When a Zn atom (neighbours O at 1.92, 1.99, 1.99 and 2.11 Å; H at 1.88 Å; nearest metal Zn at 2.78 Å; 1.88 Å from the defect) at interstitial H (charge 0; as H on metal; nearest metals Zn at 1.8 Å, Zn at 1.9 Å, In at 2.5 Å, Ga at 2.8 Å and Zn at 3.4 Å) in amorphous InGaZnO4 (cooled at 3 K/ps) is calculated with r²SCAN (remark: a learned potential made the glass; the structure isn't a minimum in HSE06; this form is never the stable one in HSE06), the s-channel spin population in the atom's projector augmented-wave sphere is -0.009 electrons, the p-orbital spin population in the atom's PAW sphere is 0.003 electrons and the on-site d spin population (PAW sphere) is 0.050 electrons. When a Zn atom (neighbours O at 1.95, 1.97, 1.99 and 2.05 Å; nearest metal Zn at 3.03 Å; 4.53 Å from the defect) at an O vacancy (charge +1; the missing O was bonded to 2 Ga and 2 Zn; nearest metals Ga at 1.8 Å, Zn at 1.9 Å, Ga at 2.4 Å, Zn at 2.4 Å and Ga at 3.5 Å) in a-In–Ga–Zn–O with cation ratio In:Ga:Zn = 1:3:6 is calculated with HSE06 on r2SCAN geometries (remark: a learned potential made the glass; this form is never the stable one in HSE06), the s-channel spin population in the atom's projector augmented-wave sphere is 0.002 electrons, the p-orbital spin population in the atom's PAW sphere is 0.001 electrons and the on-site d spin population (PAW sphere) is 0.001 electrons.